When wurtzite BP in P63mc (at 300 K) is calculated with r2SCAN, the median phonon MFP for thermal transport is 630 nm, the κ-weighted median phonon speed is 6.6 km s⁻¹ and the thermal-conductivity-weighted median phonon lifetime is 90 ps.
We ran r²SCAN+U on Fe2O3 (ferric oxide) in Ia-3, #206 (300 K) and found that its median phonon MFP for thermal transport is 76 nm, its κ-weighted median phonon speed is 3.9 km s⁻¹ and its thermal-conductivity-weighted median phonon lifetime is 13 ps.
We ran r²SCAN+rVV10 on SrCaZnSb2 in Cmc21, #36 (300 K) and found that its median phonon MFP for thermal transport is 15 nm, its κ-weighted median phonon speed is 1.8 km s⁻¹ and its thermal-conductivity-weighted median phonon lifetime is 8.3 ps.
We ran r2SCAN on PtSiSb in Pbca, #61 (300 K) and found that its median phonon MFP for thermal transport is 120 nm, its κ-weighted median phonon speed is 2.4 km s⁻¹ and its thermal-conductivity-weighted median phonon lifetime is 49 ps.